First-principles data

Crystal; Space group; Functional; Result
AlIn₂Pd₈; Immm; r²SCAN; "Al 3p orbital occupancy per atom 1.9; barycentre of the filled part of the Al 3p band referenced to the Fermi energy -3.64 eV"
Ba2RhIrIn4; Amm2; r²SCAN; "Ba 5p orbital occupancy per atom 5.9; barycentre of the filled part of the Ba 5p band referenced to the Fermi energy -13.64 eV; Rh 4d orbital occupancy per atom 8.6; barycentre of the filled part of the Rh 4d band referenced to the Fermi energy -1.91 eV; Ir 5d orbital occupancy per atom 8.3; barycentre of the filled part of the Ir 5d band referenced to the Fermi energy -2.04 eV"